First-principles data

Formula & Space group & Method & Superconducting temperature by anisotropic Eliashberg theory [K] \\
\hline
HfSiS & P4/nmm & anisotropic Eliashberg theory in PBEsol & 0.0 \\